First-principles data

Calculations on a Ge dangling bond (backed by two Ge and one Si) with N in place of the Ge near the interface of SiO2 on relaxed Si0.25Ge0.75(001) (0.5 Å deep in Si0.25Ge0.75, measured from interface 2) with HISS (remark: one site in one model; shallow levels aren't counted) yield a sole stable charge state within the Si0.25Ge0.75 band gap of 0.00 e.